Computed values

When TlGdMo2O8 (space group #164) is calculated with DFT-r2SCAN, the other spins edge below the valence band top is 0.07 eV and the other spins edge above the conduction band bottom is 0.12 eV.

When La2Zn2Sn (space group P4/mbm) is calculated with DFT-r2SCAN, the states at the Fermi level is 0.51 per eV per atom.

When BaAg2InGa (space group #44) is calculated with DFT-r2SCAN, the width of hyperbolic range is 0.00 eV and the mean interband ε2 from 800 to 2500 nm is 28.

We ran DFT-r2SCAN on Cs4Pa3O10 (space group #139) and found that its net moment is 0.00 μB per atom.

We ran DFT-r2SCAN on CoPt6Zn (space group #123) and found that its magnetisation is 0.30 T and its spin polarisation at Fermi level is 11 %.

We ran DFT-r2SCAN on VCoB2 (space group #62) and found that its absorption of a small sphere in water (400 to 700 nm) is 14 μm²/μm³ and its absorption of a small sphere in water (700 to 1350 nm) is 4.5 μm²/μm³.

We ran DFT-r2SCAN on MnFeZn2 (space group #139) and found that its log moment slope with log volume is 0.65 and its hydrostatic bulk modulus is 114 GPa.

When CrCo2Ru (space group #123) is calculated with DFT-r2SCAN, the colour CIELAB (L*) is 85, the colour CIELAB (a*) is -1, the colour CIELAB (b*) is 1 and the colour CIELAB (C*) is 1.

When Hf2TaBi (space group P4/mmm) is calculated with DFT-r2SCAN, the plasma frequency is 4.43 eV, the rms Fermi velocity is 5.19 ×10⁵ m/s, the resistivity times mean free path is 13.7 ×10⁻¹⁶ Ω m², the lowest plasma frequency is 3.91 eV, the highest plasma frequency is 5.32 eV and the resistivity times mean free path along best axis is 10.1 ×10⁻¹⁶ Ω m².

We ran DFT-r2SCAN on MgZrRh (space group #62) and found that its energy of formation is -0.55 eV per atom.

We ran DFT-r2SCAN on AgCdVO4 (space group #62) and found that its gap slope with pressure is 10.5 meV/GPa, its theoretical gap slope with log volume is -1.10 eV, its theoretical least direct gap slope with log volume is -1.29 eV and its hydrostatic bulk modulus is 105 GPa.

We ran r²SCAN+rVV10 on C14H11F2N3S (space group P-1) and found that its electrons per atom (filled shells, S 3p) is 3.9, its band centre from the valence band top (filled shells, S 3p) is -2.94 eV, its electrons per atom (filled shells, F 2p) is 5.3 and its band centre from the valence band top (filled shells, F 2p) is -5.94 eV.

When zircon-type holmium(III) phosphate is calculated with DFT-r2SCAN, the mean Bader charge (Ho) is 2.31 e, the mean Bader charge (P) is 3.89 e and the mean Bader charge (O) is -1.55 e.

When SrAg2SiSe2S2 (space group #5) is calculated with DFT-r2SCAN, the bulk modulus is 44 GPa.

When Zr2CI2 (space group #164) is calculated with r²SCAN+rVV10, the nearest neighbours (Zr–C) is 2.38 Å and the nearest neighbours (Zr–I) is 2.98 Å.

When Cs2KRhI6 (space group Fm-3m) is calculated with r²SCAN+rVV10, the electron density of states mass is 1.2 m_e, the effective density of conduction states at 300 K is 3.2e+19 per cm³, the distance to the next conduction band is 0.52 eV, the hole mass is 1.4 m_e, the hole density of states mass is 5.3 m_e and the effective density of valence states at 300 K is 3e+20 per cm³.

We ran DFT-r2SCAN on Ti4Rh3Pt2 (space group #12) and found that its wavelength (dip in reflectance) is 570 nm and its reflectance (dip in reflectance) is 54 %.

When Y2HfRh3 (space group P-3m1) is calculated with DFT-r2SCAN, the plasma frequency is 4.81 eV, the rms Fermi velocity is 5.43 ×10⁵ m/s, the resistivity times mean free path is 12.6 ×10⁻¹⁶ Ω m², the lowest plasma frequency is 4.67 eV, the highest plasma frequency is 4.87 eV and the resistivity times mean free path along best axis is 12.2 ×10⁻¹⁶ Ω m².

When La11Ag4Al9 (space group #65) is calculated with DFT-r2SCAN, the electrons per atom (filled shells, La 5d) is 2.3, the band centre from the Fermi level (filled shells, La 5d) is -1.88 eV, the electrons per atom (filled shells, La 4f) is 0.2, the band centre from the Fermi level (filled shells, La 4f) is -1.18 eV, the electrons per atom (filled shells, Ag 4d) is 9.6 and the band centre from the Fermi level (filled shells, Ag 4d) is -5.64 eV.

We ran DFT-r2SCAN on Ir5Ga (space group #65) and found that its states at the Fermi level is 0.84 per eV per atom.

When Sr2RhIrSn4 (space group #38) is calculated with DFT-r2SCAN, the unscreened plasma energy of free electrons is 4.11 eV, the least unscreened plasma energy over polarisations is 3.37 eV, the lowest plasmon is 13.05 eV, the sunlight absorbed by an opaque piece is 47 %, the daylight through a 10 nm film is 38 % and the width of hyperbolic range is 0.00 eV.

When Ce(IO3)3 (space group P21/c) is calculated with DFT-r2SCAN, the energy above hull is 19 meV/atom, the cohesive energy is 3.61 eV/atom, the density is 5.38 g/cm³ and the formation energy with spin-orbit coupling is -1.029 eV/atom. In experiments on Ce(IO3)3 (phase not stated), the density is 5.35 g/cm³ (calculated X-ray density) and the formation enthalpy is -1389 kJ/mol (298.15 K).

We ran r²SCAN+rVV10 on Rb3SmY2S6 (space group #12) (remark: 4f levels left out) and found that its energy above hull is 1 meV/atom and its density is 3.93 g/cm³.

We ran DFT-r2SCAN on LiSrCuF6 (space group P312) and found that its energy of formation is -2.90 eV per atom.